ErRhSi [Pnma]; DFT (r2SCAN) (remark: metallic, and in good metals electrons carry most of the heat); bulk-to-shear modulus ratio: 1.98; longitudinal sound velocity: 4.99 km s⁻¹; v_t: 2.74 km s⁻¹; Debye sound velocity v_D: 3.05 km s⁻¹; Debye characteristic temperature: 350 K; minimum lattice thermal conductivity: 0.86 W/mK
Ti3PdC [I4/mcm]; DFT (r2SCAN); free-carrier plasma frequency: 2.88 eV; r.m.s. Fermi speed: 3.39 ×10⁵ m/s; interconnect figure of merit ρλ: 20.7 ×10⁻¹⁶ Ω m²; min. plasma freq.: 2.56 eV; maximum plasma energy ħω_p: 3.42 eV; ρλ along the most favorable axis: 16.1 ×10⁻¹⁶ Ω m²
Sr₂PdGa₅ [Cmcm]; DFT (r2SCAN); volume: 21.8 Å³ per atom
La₆RhIr₂N [R3]; DFT (r2SCAN); λ at the reflectance dip: 650 nm; reflectivity at the dip: 41 %
K2Ce2VS6 [C2/m]; r2SCAN+rVV10; density-of-states mass of conduction electrons: 16 m_0; effective conduction band density of states (300 K): 1.6e+21 per cm³; energy of the next same-spin conduction band above the lowest conduction band: 0.00 eV; absolute energy difference between the majority- and minority-spin conduction band edges: 0.32 eV; hole mass: 23 m_0; density of states effective mass of holes: 14 m_0
Tl₄Y₃US₈ [R3̄m]; r2SCAN+rVV10 shifted to the HSE06 gap; ordinary-ray index of refraction at a wavelength of 589 nm: 2.40; c-axis refractive index at 589 nm: 2.58
HfAg₂ [I4/mmm]; DFT (r2SCAN); volume: 18.4 Å³ per atom
Hf₅Sb [C2/m]; DFT (r2SCAN); principal EFG component V_zz at the Sb site: -5.08 ×10²¹ V/m²; asymmetry parameter of the electric field gradient at Sb: 0.05; absolute value of the nuclear quadrupole coupling constant of antimony: 66.7 MHz; maximum antimony nuclear quadrupole resonance (NQR) frequency: 20.0 MHz